tetragonal Co$_3$Ga$_4$Mn (P4/mmm)
functional: r2SCAN
CIELAB lightness: 74
redness (a*): 0.00
b* value: 4
chroma C*: 4

tetragonal AlRh$_4$ (I4/m)
functional: r2SCAN
optical dielectric constant (real part, 633 nm): -21
optical dielectric constant (imaginary part, 633 nm): 37

Bi2O3 (P63mc)
functional: HSE06
calculated band gap: 2.45 eV
lab value: Bi2O3 (phase not stated): band gap = 2.8 eV (n-type)

tetragonal Cs$_2$HgTe$_2$ (I4/mmm)
functional: HSE06
calculated minimum direct band gap: 2.47 eV
calculated band gap including spin-orbit coupling: 2.11 eV
calculated smallest same-k valence-to-conduction gap with SOC: 2.20 eV